Relaxed structures from a DFT study of SiH3SiH2SiH2 adsorbed on Si-terminated tetragonal MoSi2(112) precovered with 1.8 C6H6 per nm²

They can include metastable forms and reference structures, such as a clean host or a free molecule. Learned potentials proposed many of the starting structures, and made any amorphous part.

A slab (C18H25Mo32Si83), relaxed in rev-vdW-DF2 with the first 64 atoms held:
158
Lattice="12.8556 0 0 -0.0108 12.8556 0 0 0 27.5" pbc="T T F"
Si 0.033 0.033 6
Si 6.461 0.033 6
Si 3.244 3.247 6
Si 9.672 3.247 6
Si 0.028 6.461 6
Si 6.456 6.461 6
Si 3.239 9.675 6
Si 9.667 9.675 6
Si 4.03 0.817 6.673
Si 10.458 0.817 6.673
Si 0.814 4.031 6.673
Si 7.242 4.031 6.673
Si 4.025 7.245 6.673
Si 10.453 7.245 6.673
Si 0.808 10.459 6.673
Si 7.236 10.459 6.673
Mo 1.63 1.631 7.321
Mo 8.058 1.631 7.321
Mo 4.841 4.845 7.321
Mo 11.269 4.845 7.321
Mo 1.624 8.059 7.321
Mo 8.052 8.059 7.321
Mo 4.836 11.273 7.321
Mo 11.263 11.273 7.321
Si 5.657 2.445 7.968
Si 12.085 2.445 7.968
Si 2.44 5.659 7.968
Si 8.868 5.659 7.968
Si 5.652 8.873 7.968
Si 12.079 8.873 7.968
Si 2.435 12.087 7.968
Si 8.863 12.087 7.968
Si 0.015 0.015 8.641
Si 6.443 0.015 8.641
Si 3.226 3.229 8.641
Si 9.654 3.229 8.641
Si 0.01 6.443 8.641
Si 6.438 6.443 8.641
Si 3.221 9.657 8.641
Si 9.649 9.657 8.641
Mo 4.042 0.829 9.289
Mo 10.47 0.829 9.289
Mo 0.826 4.043 9.289
Mo 7.253 4.043 9.289
Mo 4.037 7.257 9.289
Mo 10.465 7.257 9.289
Mo 0.82 10.471 9.289
Mo 7.248 10.471 9.289
Si 1.642 1.643 9.937
Si 8.069 1.643 9.937
Si 4.853 4.857 9.937
Si 11.281 4.857 9.937
Si 1.636 8.071 9.937
Si 8.064 8.071 9.937
Si 4.847 11.285 9.937
Si 11.275 11.285 9.937
Si 5.639 2.427 10.609
Si 12.066 2.427 10.609
Si 2.422 5.641 10.609
Si 8.85 5.641 10.609
Si 5.633 8.855 10.609
Si 12.061 8.855 10.609
Si 2.417 12.069 10.609
Si 8.845 12.069 10.609
Mo 9.666 3.23 11.23
Mo 3.223 9.658 11.23
Mo 9.651 9.66 11.23
Mo 0.012 0.019 11.266
Mo 6.438 0.012 11.261
Mo 3.224 3.228 11.257
Mo 0.008 6.44 11.255
Mo 6.43 6.439 11.262
Si 0.817 4.017 11.843
Si 4.029 0.814 11.881
Si 10.46 0.806 11.873
Si 7.23 4.039 11.877
Si 4.03 7.236 11.875
Si 10.453 7.24 11.874
Si 0.798 10.458 11.875
Si 7.226 10.465 11.877
Si 11.262 4.869 12.7
Si 4.847 11.28 12.723
Si 11.272 11.286 12.736
Si 1.637 1.615 12.762
Si 8.071 1.65 12.76
Si 4.845 4.848 12.783
Si 1.645 8.072 12.755
Si 8.061 8.073 12.752
Mo 5.64 2.418 13.134
Mo 8.84 5.628 13.133
Mo 5.62 8.847 13.136
Mo 12.042 8.846 13.13
Mo 2.411 12.044 13.133
Mo 8.832 12.054 13.135
Mo 12.044 2.412 13.164
Mo 2.404 5.63 13.156
Si 3.275 3.243 13.849
Si 9.72 3.303 13.812
Si 3.297 9.731 13.819
Si 9.721 9.736 13.813
Si 0.043 0.023 13.872
Si 6.486 0.038 13.875
Si 6.469 6.469 13.875
Si 12.847 6.531 13.871
Si 0.66 4.11 14.277
Si 4.026 0.751 14.467
Si 10.242 0.887 14.485
Si 7.345 3.823 14.489
Si 3.841 7.338 14.475
Si 10.212 7.349 14.482
Si 0.889 10.237 14.48
Si 7.316 10.253 14.485
C 9.892 1.352 16.428
C 7.832 3.473 16.434
C 3.447 7.77 16.419
C 9.86 7.788 16.439
C 1.312 9.815 16.426
C 7.772 9.88 16.436
H 0.606 0.658 16.495
C 10.221 2.784 16.604
C 9.276 3.76 16.604
C 2.016 7.434 16.642
C 1.04 8.366 16.64
C 3.719 9.211 16.638
C 10.167 9.222 16.638
C 2.735 10.147 16.65
C 9.207 10.184 16.636
C 8.454 1.075 16.691
C 7.517 2.044 16.696
H 11.275 3.061 16.69
H 9.593 4.801 16.702
C 8.423 7.489 16.683
C 7.471 8.445 16.681
Si 3.802 1.089 16.801
H 1.761 6.382 16.797
H 0.006 8.055 16.799
H 4.754 9.532 16.776
H 11.211 9.519 16.759
H 3.001 11.195 16.8
H 9.506 11.227 16.754
H 8.152 0.043 16.882
H 6.477 1.787 16.896
H 8.136 6.451 16.856
H 6.431 8.159 16.853
H 10.572 0.69 16.992
H 7.183 4.159 17.006
H 4.128 7.112 16.986
H 10.537 7.123 17.002
H 0.631 10.469 16.998
H 7.109 10.559 17.002
H 0.97 4.168 17.092
H 4.366 2.426 17.195
H 4.564 0.06 17.596
Si 1.569 1.091 17.564
Si 1.022 3.256 18.285
H 1.404 0.136 18.71
H 12.549 3.324 18.966
H 2.068 3.774 19.218

A slab (C18H25Mo32Si83), relaxed in rev-vdW-DF2 with the first 64 atoms held:
158
Lattice="12.8556 0 0 -0.0108 12.8556 0 0 0 27.5" pbc="T T F"
Si 0.033 0.033 6
Si 6.461 0.033 6
Si 3.244 3.247 6
Si 9.672 3.247 6
Si 0.028 6.461 6
Si 6.456 6.461 6
Si 3.239 9.675 6
Si 9.667 9.675 6
Si 4.03 0.817 6.673
Si 10.458 0.817 6.673
Si 0.814 4.031 6.673
Si 7.242 4.031 6.673
Si 4.025 7.245 6.673
Si 10.453 7.245 6.673
Si 0.808 10.459 6.673
Si 7.236 10.459 6.673
Mo 1.63 1.631 7.321
Mo 8.058 1.631 7.321
Mo 4.841 4.845 7.321
Mo 11.269 4.845 7.321
Mo 1.624 8.059 7.321
Mo 8.052 8.059 7.321
Mo 4.836 11.273 7.321
Mo 11.263 11.273 7.321
Si 5.657 2.445 7.968
Si 12.085 2.445 7.968
Si 2.44 5.659 7.968
Si 8.868 5.659 7.968
Si 5.652 8.873 7.968
Si 12.079 8.873 7.968
Si 2.435 12.087 7.968
Si 8.863 12.087 7.968
Si 0.015 0.015 8.641
Si 6.443 0.015 8.641
Si 3.226 3.229 8.641
Si 9.654 3.229 8.641
Si 0.01 6.443 8.641
Si 6.438 6.443 8.641
Si 3.221 9.657 8.641
Si 9.649 9.657 8.641
Mo 4.042 0.829 9.289
Mo 10.47 0.829 9.289
Mo 0.826 4.043 9.289
Mo 7.253 4.043 9.289
Mo 4.037 7.257 9.289
Mo 10.465 7.257 9.289
Mo 0.82 10.471 9.289
Mo 7.248 10.471 9.289
Si 1.642 1.643 9.937
Si 8.069 1.643 9.937
Si 4.853 4.857 9.937
Si 11.281 4.857 9.937
Si 1.636 8.071 9.937
Si 8.064 8.071 9.937
Si 4.847 11.285 9.937
Si 11.275 11.285 9.937
Si 5.639 2.427 10.609
Si 12.066 2.427 10.609
Si 2.422 5.641 10.609
Si 8.85 5.641 10.609
Si 5.633 8.855 10.609
Si 12.061 8.855 10.609
Si 2.417 12.069 10.609
Si 8.845 12.069 10.609
Mo 9.666 3.236 11.236
Mo 3.222 9.639 11.244
Mo 9.65 9.662 11.228
Mo 0.007 0.032 11.253
Mo 6.444 0.01 11.262
Mo 3.224 3.235 11.275
Mo 0.025 6.435 11.325
Mo 6.434 6.437 11.255
Si 4.046 0.812 11.871
Si 10.458 0.803 11.873
Si 7.232 4.031 11.88
Si 0.776 4.058 11.864
Si 10.446 7.244 11.876
Si 4.018 7.257 11.887
Si 0.805 10.441 11.89
Si 7.229 10.462 11.874
Si 1.66 1.555 12.658
Si 8.073 1.644 12.735
Si 4.855 4.85 12.726
Si 11.27 4.838 12.74
Si 1.603 8.052 12.741
Si 8.054 8.082 12.719
Si 4.849 11.264 12.749
Si 11.275 11.306 12.734
Mo 8.833 5.628 13.132
Mo 5.634 8.845 13.131
Mo 12.031 8.884 13.138
Mo 2.418 12.04 13.059
Mo 8.825 12.055 13.134
Mo 5.644 2.397 13.153
Mo 12.026 2.387 13.169
Mo 2.439 5.614 13.219
Si 9.707 3.304 13.818
Si 3.263 9.677 13.842
Si 9.711 9.761 13.808
Si 0.078 0.031 13.864
Si 6.502 0.009 13.883
Si 3.404 3.193 13.905
Si 6.517 6.448 13.86
Si 12.636 6.579 13.931
Si 1.083 3.529 14.229
Si 4.102 0.477 14.465
Si 10.161 0.914 14.495
Si 7.343 3.783 14.499
Si 4.196 7.041 14.476
Si 10.105 7.422 14.498
Si 7.31 10.25 14.494
Si 0.846 10.518 14.523
Si 1.499 6.15 15.483
H 4.237 7.108 15.992
H 1.672 7.501 16.15
C 3.63 0.095 16.409
C 9.811 1.338 16.445
C 7.748 9.913 16.447
C 7.782 3.471 16.451
C 9.774 7.783 16.454
C 1.406 10.968 16.456
C 2.835 10.592 16.64
C 3.845 11.497 16.622
C 2.214 0.475 16.654
C 8.369 1.068 16.702
C 7.441 2.047 16.71
C 10.161 2.762 16.654
C 9.225 3.746 16.652
C 8.328 7.51 16.695
C 7.399 8.488 16.695
C 10.123 9.203 16.686
C 9.189 10.187 16.671
C 1.196 12.426 16.68
H 1.989 1.532 16.821
H 11.217 3.02 16.774
H 4.27 3.71 16.771
H 9.544 4.784 16.773
H 3.062 9.54 16.837
H 11.178 9.456 16.825
H 4.873 11.154 16.761
H 9.505 11.224 16.805
H 8.062 0.036 16.882
H 6.391 1.803 16.892
H 8.02 6.476 16.865
H 6.346 8.24 16.861
H 0.181 12.767 16.904
H 4.335 0.719 16.987
H 10.477 0.654 16.999
H 7.127 4.17 17
H 10.439 7.086 16.991
H 7.096 10.609 17.001
H 0.74 10.353 17.084
H 0.625 3.449 17.183
Si 1.332 4.756 17.38
Si 3.564 4.279 17.966
H 4.277 5.526 18.378
H 0.643 5.479 18.499
H 3.654 3.28 19.076

A slab (C18H25Mo32Si83), relaxed in rev-vdW-DF2 with the first 64 atoms held:
158
Lattice="12.8556 0 0 -0.0108 12.8556 0 0 0 27.5" pbc="T T F"
Si 0.033 0.033 6
Si 6.461 0.033 6
Si 3.244 3.247 6
Si 9.672 3.247 6
Si 0.028 6.461 6
Si 6.456 6.461 6
Si 3.239 9.675 6
Si 9.667 9.675 6
Si 4.03 0.817 6.673
Si 10.458 0.817 6.673
Si 0.814 4.031 6.673
Si 7.242 4.031 6.673
Si 4.025 7.245 6.673
Si 10.453 7.245 6.673
Si 0.808 10.459 6.673
Si 7.236 10.459 6.673
Mo 1.63 1.631 7.321
Mo 8.058 1.631 7.321
Mo 4.841 4.845 7.321
Mo 11.269 4.845 7.321
Mo 1.624 8.059 7.321
Mo 8.052 8.059 7.321
Mo 4.836 11.273 7.321
Mo 11.263 11.273 7.321
Si 5.657 2.445 7.968
Si 12.085 2.445 7.968
Si 2.44 5.659 7.968
Si 8.868 5.659 7.968
Si 5.652 8.873 7.968
Si 12.079 8.873 7.968
Si 2.435 12.087 7.968
Si 8.863 12.087 7.968
Si 0.015 0.015 8.641
Si 6.443 0.015 8.641
Si 3.226 3.229 8.641
Si 9.654 3.229 8.641
Si 0.01 6.443 8.641
Si 6.438 6.443 8.641
Si 3.221 9.657 8.641
Si 9.649 9.657 8.641
Mo 4.042 0.829 9.289
Mo 10.47 0.829 9.289
Mo 0.826 4.043 9.289
Mo 7.253 4.043 9.289
Mo 4.037 7.257 9.289
Mo 10.465 7.257 9.289
Mo 0.82 10.471 9.289
Mo 7.248 10.471 9.289
Si 1.642 1.643 9.937
Si 8.069 1.643 9.937
Si 4.853 4.857 9.937
Si 11.281 4.857 9.937
Si 1.636 8.071 9.937
Si 8.064 8.071 9.937
Si 4.847 11.285 9.937
Si 11.275 11.285 9.937
Si 5.639 2.427 10.609
Si 12.066 2.427 10.609
Si 2.422 5.641 10.609
Si 8.85 5.641 10.609
Si 5.633 8.855 10.609
Si 12.061 8.855 10.609
Si 2.417 12.069 10.609
Si 8.845 12.069 10.609
Mo 3.234 3.232 11.231
Mo 9.658 3.213 11.248
Mo 6.425 6.455 11.249
Mo 3.229 9.661 11.234
Mo 0.009 0.01 11.255
Mo 6.44 0.018 11.262
Mo 0.008 6.441 11.261
Mo 9.648 9.656 11.262
Si 7.235 10.442 11.845
Si 4.035 0.824 11.884
Si 10.454 0.815 11.873
Si 0.804 4.036 11.879
Si 7.234 4.016 11.891
Si 4.027 7.235 11.873
Si 10.457 7.244 11.863
Si 0.792 10.462 11.879
Si 1.642 1.652 12.749
Si 4.85 4.865 12.716
Si 4.828 11.293 12.689
Si 8.066 1.627 12.768
Si 11.273 4.846 12.776
Si 8.067 8.043 12.759
Si 1.633 8.079 12.755
Si 11.266 11.278 12.78
Mo 12.067 2.413 13.142
Mo 2.408 5.627 13.133
Mo 8.846 5.622 13.06
Mo 2.405 12.057 13.136
Mo 8.828 12.05 13.148
Mo 5.629 2.436 13.161
Mo 5.604 8.84 13.166
Mo 12.053 8.838 13.156
Si 3.307 3.317 13.819
Si 9.685 3.267 13.85
Si 3.283 9.743 13.821
Si 0.07 0.021 13.864
Si 6.422 0.094 13.866
Si 0.046 6.451 13.877
Si 6.475 6.48 13.852
Si 9.692 9.655 13.868
Si 7.109 10.509 14.281
Si 10.519 0.708 14.444
Si 10.409 7.095 14.438
Si 3.786 0.92 14.491
Si 0.916 3.819 14.49
Si 7.261 4.125 14.535
Si 3.735 7.354 14.49
Si 0.898 10.241 14.494
H 7.225 1.36 16.285
C 3.434 1.357 16.442
C 1.396 3.49 16.438
C 9.928 6.714 16.379
C 3.364 7.769 16.44
C 1.333 9.904 16.444
C 7.8 4.645 16.465
C 3.777 2.783 16.638
C 2.84 3.767 16.625
C 10.213 5.279 16.637
C 7.527 6.098 16.642
C 8.495 7.045 16.596
Si 10.215 0.274 16.747
C 1.991 1.088 16.688
C 1.06 2.065 16.691
C 9.241 4.337 16.673
H 3.159 4.806 16.737
C 1.919 7.498 16.682
H 8.227 8.098 16.722
C 0.991 8.477 16.69
C 3.711 9.191 16.66
C 2.775 10.175 16.656
H 4.833 3.044 16.752
H 11.255 4.983 16.797
H 4.765 9.448 16.788
H 3.096 11.211 16.788
H 1.681 0.055 16.865
H 0.013 1.817 16.868
H 9.514 3.303 16.904
H 6.496 6.402 16.851
H 1.611 6.464 16.852
H 10.597 7.386 16.946
H 12.796 8.231 16.862
H 10.487 11.664 16.939
H 4.101 0.678 17.001
H 0.75 4.183 17.005
H 4.024 7.083 16.999
H 7.071 10.524 16.97
H 0.677 10.598 16.997
H 7.154 4.021 17.104
Si 7.986 0.693 17.394
H 11.104 1.008 17.714
Si 6.869 11.58 18.021
H 5.393 11.779 18.18
H 7.961 1.635 18.564
H 7.419 11.056 19.308

A slab (C18H25Mo32Si83), relaxed in rev-vdW-DF2 with the first 64 atoms held:
158
Lattice="12.8556 0 0 -0.0108 12.8556 0 0 0 27.5" pbc="T T F"
Si 0.033 0.033 6
Si 6.461 0.033 6
Si 3.244 3.247 6
Si 9.672 3.247 6
Si 0.028 6.461 6
Si 6.456 6.461 6
Si 3.239 9.675 6
Si 9.667 9.675 6
Si 4.03 0.817 6.673
Si 10.458 0.817 6.673
Si 0.814 4.031 6.673
Si 7.242 4.031 6.673
Si 4.025 7.245 6.673
Si 10.453 7.245 6.673
Si 0.808 10.459 6.673
Si 7.236 10.459 6.673
Mo 1.63 1.631 7.321
Mo 8.058 1.631 7.321
Mo 4.841 4.845 7.321
Mo 11.269 4.845 7.321
Mo 1.624 8.059 7.321
Mo 8.052 8.059 7.321
Mo 4.836 11.273 7.321
Mo 11.263 11.273 7.321
Si 5.657 2.445 7.968
Si 12.085 2.445 7.968
Si 2.44 5.659 7.968
Si 8.868 5.659 7.968
Si 5.652 8.873 7.968
Si 12.079 8.873 7.968
Si 2.435 12.087 7.968
Si 8.863 12.087 7.968
Si 0.015 0.015 8.641
Si 6.443 0.015 8.641
Si 3.226 3.229 8.641
Si 9.654 3.229 8.641
Si 0.01 6.443 8.641
Si 6.438 6.443 8.641
Si 3.221 9.657 8.641
Si 9.649 9.657 8.641
Mo 4.042 0.829 9.289
Mo 10.47 0.829 9.289
Mo 0.826 4.043 9.289
Mo 7.253 4.043 9.289
Mo 4.037 7.257 9.289
Mo 10.465 7.257 9.289
Mo 0.82 10.471 9.289
Mo 7.248 10.471 9.289
Si 1.642 1.643 9.937
Si 8.069 1.643 9.937
Si 4.853 4.857 9.937
Si 11.281 4.857 9.937
Si 1.636 8.071 9.937
Si 8.064 8.071 9.937
Si 4.847 11.285 9.937
Si 11.275 11.285 9.937
Si 5.639 2.427 10.609
Si 12.066 2.427 10.609
Si 2.422 5.641 10.609
Si 8.85 5.641 10.609
Si 5.633 8.855 10.609
Si 12.061 8.855 10.609
Si 2.417 12.069 10.609
Si 8.845 12.069 10.609
Mo 9.666 3.23 11.23
Mo 3.223 9.658 11.23
Mo 9.651 9.66 11.23
Mo 0.012 0.019 11.266
Mo 6.438 0.012 11.261
Mo 3.224 3.228 11.257
Mo 0.008 6.44 11.256
Mo 6.43 6.439 11.262
Si 0.817 4.017 11.843
Si 4.029 0.814 11.881
Si 10.46 0.806 11.872
Si 7.23 4.039 11.877
Si 4.03 7.236 11.875
Si 10.453 7.24 11.874
Si 0.798 10.458 11.875
Si 7.226 10.465 11.877
Si 11.262 4.87 12.699
Si 4.847 11.28 12.723
Si 11.272 11.286 12.736
Si 1.637 1.616 12.762
Si 8.071 1.65 12.761
Si 4.845 4.848 12.782
Si 1.645 8.072 12.755
Si 8.061 8.073 12.752
Mo 5.64 2.419 13.134
Mo 8.84 5.628 13.134
Mo 5.62 8.847 13.136
Mo 12.042 8.846 13.13
Mo 2.411 12.044 13.133
Mo 8.832 12.054 13.135
Mo 12.044 2.412 13.164
Mo 2.404 5.631 13.156
Si 3.274 3.244 13.849
Si 9.72 3.304 13.813
Si 3.297 9.732 13.818
Si 9.721 9.736 13.813
Si 0.043 0.023 13.872
Si 6.485 0.038 13.875
Si 6.469 6.469 13.875
Si 12.847 6.532 13.872
Si 0.658 4.112 14.276
Si 4.024 0.753 14.467
Si 10.241 0.888 14.485
Si 7.344 3.824 14.489
Si 3.841 7.338 14.475
Si 10.212 7.349 14.482
Si 0.889 10.239 14.479
Si 7.316 10.253 14.485
C 9.887 1.349 16.428
C 7.827 3.47 16.434
C 3.449 7.774 16.419
C 9.859 7.788 16.438
C 1.312 9.818 16.426
C 7.771 9.88 16.436
H 0.595 0.681 16.492
C 10.216 2.78 16.607
C 9.271 3.757 16.608
C 2.018 7.437 16.643
C 1.042 8.37 16.641
C 3.72 9.215 16.636
C 10.166 9.222 16.639
C 2.736 10.151 16.648
C 9.206 10.184 16.637
C 8.449 1.071 16.687
C 7.512 2.041 16.692
H 11.269 3.056 16.697
H 9.588 4.797 16.709
C 8.423 7.489 16.682
C 7.47 8.444 16.68
Si 3.795 1.094 16.801
H 1.764 6.386 16.799
H 0.007 8.058 16.801
H 4.755 9.537 16.773
H 11.21 9.518 16.76
H 3.002 11.2 16.797
H 9.505 11.227 16.756
H 8.145 0.039 16.874
H 6.471 1.784 16.889
H 8.135 6.45 16.855
H 6.43 8.159 16.852
H 10.565 0.685 16.992
H 7.178 4.155 17.006
H 4.13 7.117 16.987
H 10.536 7.122 17.002
H 0.632 10.473 16.997
H 7.108 10.559 17.001
H 0.997 4.193 17.056
H 4.367 2.428 17.195
H 4.548 0.062 17.599
Si 1.56 1.115 17.559
Si 1.035 3.292 18.259
H 1.387 0.172 18.713
H 12.56 3.385 18.934
H 2.084 3.809 19.189
